Q: What does RPBE on rescaled r2SCAN geometries give for a free-standing 0.8 nm thick (010) film of Ru2Si (#62) (4 atomic layers, 300 K, current along [100]) (remark: not checked against measurements)?
A: The ballistic conductance per width is 3.33 G₀/nm, the ballistic conductance per cross-sectional area is 0.318 ×10¹⁵ S/m², the ratio to the bulk's ballistic conductance per area is 0.637 and the ratio to the bulk's conductivity (at the same constant relaxation time) is 0.455.